Calculated properties

Pt3Sn(111) in contact with Mo-terminated strontium molybdate(IV) (001) (cubic perovskite type); r²SCAN+rVV10 (remark: this method failed its lab check); work of separation: 1.91 J/m²; work of adhesion (at most twice the metal's surface energy): 1.91 J/m²
FeNi3(110)/lead selenide (110); r²SCAN+rVV10 (remark: this method failed a lab check: work of separation); work of separation: 2.07 J/m²
Pbca PdSe2(001) on P-43n Ag3PO4(100); r²SCAN+rVV10; work of separation: 0.70 J/m²; shortest distance across: 2.63 Å; interface dipole: -0.66 eV
rhombohedral germanium telluride (11-20)/CuBS2(101); r²SCAN+rVV10; work of separation: 1.02 J/m²; shortest distance across: 2.40 Å; interface dipole: -0.02 eV
rhodium silicide (110)/AlInP2(112) [zincblende (110)]; r²SCAN+rVV10 (remark: this method failed a lab check: work of separation); work of separation: 1.45 J/m²
iridium(001) in contact with lithium chloride (110) (rock salt type); r²SCAN+rVV10 (remark: this method failed a lab check: a work of adhesion's change between two substrates); work of separation: 0.80 J/m²; work of adhesion (at most twice the metal's surface energy): 0.80 J/m²; contact angle: 141 degrees
lanthanum monosulfide (100)/bismuth selenide (0001); r²SCAN+rVV10 (remark: this method failed a lab check: work of separation); work of separation: 1.11 J/m²
Ta3AlC2(0001)/manganese sulfide (100); r²SCAN+rVV10 (remark: this method failed a lab check: work of separation); work of separation: 2.40 J/m²